Computed values

NiSc2La [No. 123] by DFT-r2SCAN -> volume 22.8 Å³ per atom
In2Ca3O6 [No. 139] by DFT-r2SCAN -> directionally averaged hole effective mass (harmonic mean) 0.903 mₑ